Simulation summary

Within DFT (r2SCAN), RhPS (space group P213) (at 300 K) is found to have a phononic part of the thermal conductivity of 43 W/(m·K), an isotope-pure lattice thermal conductivity (LTC) of 43 W/(m·K), a phonon thermal conductivity for a grain size of 100 nm of 17 W/(m·K), a phonon thermal diffusivity of 19 mm²/s, a constant-volume heat capacity of 2.27 MJ/(m³ K) and an anharmonic linewidth/frequency (heat-capacity-weighted, %) of 0.24.